MgYGaS₄ (Imma, orthorhombic) / PBEsol / onset of strong absorption (10 per μm) 2.680 eV / reflectance at 589 nm 25.12 % / refractive index at 589 nm 3.004 / extinction coefficient at 589 nm 0.116 / refractive index at 193 nm 2.443 / extinction coefficient at 193 nm 1.859
SbAsSSe₂ (Cm, monoclinic) / HSE06+D3(BJ) / onset of strong absorption (10 per μm) 1.520 eV / reflectance at 589 nm 51.83 % / refractive index at 589 nm 5.336 / extinction coefficient at 589 nm 2.040 / refractive index at 193 nm 0.957 / extinction coefficient at 193 nm 1.835
LaLuO3 (Pnma) / HSEsol / onset of strong absorption (10 per μm) 6.673 eV / reflectance at 589 nm 12.05 % / refractive index at 589 nm 2.064 / extinction coefficient at 589 nm 0.000 / refractive index at 193 nm 2.714 / extinction coefficient at 193 nm 0.015
CsK₃Te₂Cl₈I₄ (P4̄m2, tetragonal) / PBEsol / onset of strong absorption (10 per μm) 2.135 eV / reflectance at 589 nm 29.39 % / refractive index at 589 nm 3.328 / extinction coefficient at 589 nm 0.349 / refractive index at 193 nm 1.913 / extinction coefficient at 193 nm 0.380
Al₄Ga₂AsP₅ (P1, triclinic) / r2SCAN / onset of strong absorption (10 per μm) 3.262 eV / reflectance at 589 nm 27.30 % / refractive index at 589 nm 3.188 / extinction coefficient at 589 nm 0.000 / refractive index at 193 nm 1.641 / extinction coefficient at 193 nm 2.982
AgScO₂ (C2/m, monoclinic) / r2SCAN+rVV10 / onset of strong absorption (10 per μm) 3.255 eV / reflectance at 589 nm 18.23 % / refractive index at 589 nm 2.490 / extinction coefficient at 589 nm 0.000 / refractive index at 193 nm 1.618 / extinction coefficient at 193 nm 1.058
PbNb₂V₂O₁₁ (R3̄m, rhombohedral) / DD-RSH-CAM / onset of strong absorption (10 per μm) 5.225 eV / reflectance at 589 nm 12.69 % / refractive index at 589 nm 2.107 / extinction coefficient at 589 nm 0.000 / refractive index at 193 nm 2.890 / extinction coefficient at 193 nm 1.302
cotunnite-type ZrO2 (Pnma) / rMS-RPBEl / onset of strong absorption (10 per μm) 4.825 eV / reflectance at 589 nm 18.53 % / refractive index at 589 nm 2.512 / extinction coefficient at 589 nm 0.000 / refractive index at 193 nm 3.312 / extinction coefficient at 193 nm 1.255 [measured: ZrO2 (phase not stated): refractive index = 2.19 (average index)]
CsRb₂Au₃SbAs (Cm, monoclinic) / r2SCAN0 / onset of strong absorption (10 per μm) 2.978 eV / reflectance at 589 nm 25.50 % / refractive index at 589 nm 3.040 / extinction coefficient at 589 nm 0.000 / refractive index at 193 nm 1.304 / extinction coefficient at 193 nm 1.639
Sn₂Ge₂STe₃ (Cm, monoclinic) / HSE06 (remark: doubtful: the result may have an error that comes from the set-up or the analysis) / onset of strong absorption (10 per μm) 0.802 eV / reflectance at 589 nm 72.68 % / refractive index at 589 nm 5.239 / extinction coefficient at 589 nm 6.146
Na₅CuAs₂ (C2/m, monoclinic) / PBEsol / onset of strong absorption (10 per μm) 1.558 eV / reflectance at 589 nm 38.24 % / refractive index at 589 nm 3.605 / extinction coefficient at 589 nm 1.464 / refractive index at 193 nm 0.812 / extinction coefficient at 193 nm 1.643
TeSe2O6 (P21/c) / r2SCAN / onset of strong absorption (10 per μm) 2.758 eV / reflectance at 589 nm 18.82 % / refractive index at 589 nm 2.532 / extinction coefficient at 589 nm 0.000 / refractive index at 193 nm 1.980 / extinction coefficient at 193 nm 1.064